First-principles data

Calculations on Ni on an Al site at the Σ7 (321)[-111] symmetric tilt grain boundary of CsCl-structured NiAl (substituting on the most compressed Al site, one antisite atom per 0.92 nm²) with r2SCAN meta-GGA (remark: not checked against measurements) yield a solute segregation energy, referenced to a substitutional site in bulk NiAl (negative values favour segregation) of -0.45 eV.